DFT results

Experimentally, AgGaTe2 (I-42d) has a formation enthalpy of -140.2 kJ/mol, or -0.3633 eV/atom. PBEsol gives AgGaTe2 (P-4m2) a ΔE_f of -0.20 eV atom⁻¹. r2SCAN+SOC predicts that Y3Ag3ZrTe8 (R-3m, rhombohedral) (remark: doubtful: it includes the strain energy of another functional's geometry) has a ΔE_f of -1.02 eV atom⁻¹. HSE06 gives HgAl2Se4 (P-42m, tetragonal) a ΔE_f of -0.81 eV atom⁻¹. MACE-MPA-0 (machine-learned potential) gives D1a WNi4 a ΔE_f of -0.11 eV atom⁻¹. PBEsol gives LiTiRuAs (F-43m, cubic) a ΔE_f of -0.62 eV atom⁻¹. LDA gives Mn2Ni3Cu (P4/mmm, tetragonal) (remark: doubtful: it includes the strain energy of another functional's geometry) a ΔE_f of 0.00 eV atom⁻¹. r2SCAN gives RuIr3 (Pmmm, orthorhombic) a ΔE_f of -0.03 eV atom⁻¹. AM05 predicts that Zr3PdAu5Al3 (Imm2, orthorhombic) (remark: doubtful: it includes the strain energy of another functional's geometry) has a ΔE_f of -0.62 eV atom⁻¹. RPA@r2SCAN predicts that InB3P2As2 (P3m1, trigonal) has a ΔE_f of -0.15 eV atom⁻¹. LDA predicts that Ga2SbN2As (P3m1, trigonal) has a ΔE_f of 0.08 eV atom⁻¹. PBEsol predicts that Nb2MoAl9 (Fmmm, orthorhombic) has a ΔE_f of -0.38 eV atom⁻¹. PBEsol predicts that TiReSSe3 (P3m1, trigonal) (remark: doubtful: it includes the strain energy of another functional's geometry) has a ΔE_f of -0.64 eV atom⁻¹. r2SCAN predicts that LaBS3 (C2/m, monoclinic) has a ΔE_f of -1.48 eV atom⁻¹. PBEsol gives Ag2ZnSnS3Te (Cm, monoclinic) a ΔE_f of -0.31 eV atom⁻¹. r2SCAN predicts that TlNbO4 (Pnc2, orthorhombic) has a ΔE_f of -2.01 eV atom⁻¹. PBEsol gives In2SiGeO6 (P31m, trigonal) a ΔE_f of -1.80 eV atom⁻¹. When Na3VO4 (cubic) is measured, the formation enthalpy is -1841.4 kJ/mol, or -2.3856 eV/atom (298 K). r2SCAN gives trisodium vanadate (P-43m, cubic) a ΔE_f of -2.34 eV atom⁻¹. MACE-MPA-0 (machine-learned potential) predicts that CaVMnP2 (I-4m2, tetragonal) (remark: doubtful: it relaxed to a cell whose proportions differ from the given one's by over 8%) has a ΔE_f of -0.82 eV atom⁻¹. rev-vdW-DF2 gives Lu3AuO6 (P-1, triclinic) (remark: doubtful: it includes the strain energy of another functional's geometry) a ΔE_f of -2.91 eV atom⁻¹. r2SCAN+SOC gives Mg4RhAg (P4/mmm) a ΔE_f of -0.29 eV atom⁻¹. LDA predicts that NiCu3 (Cmmm, orthorhombic) has a ΔE_f of 0.00 eV atom⁻¹. r2SCAN gives Al4BAs5 (R3m, rhombohedral) a ΔE_f of -0.39 eV atom⁻¹. In the lab, AlP (F-43m) shows a formation enthalpy of -39.8 kcal/mol (298 K). BLYP predicts that zinc-blende aluminium phosphide (F-43m, cubic) has a ΔE_f of -0.88 eV atom⁻¹. r2SCAN gives Ba2Sr2O3 (Cmm2) a ΔE_f of -2.29 eV atom⁻¹.